r²SCAN run on Ba3IrO6 in P21/c finished: average surface energy γ_avg of the Wulff particle = 0.84 J/m^2, flatness of the Wulff construction = 1.01, degree of elongation of the equilibrium particle shape = 1.06, sphericity of the Wulff shape = 0.95, formation energy of a 5-nanometer particle = -2.115 eV atom⁻¹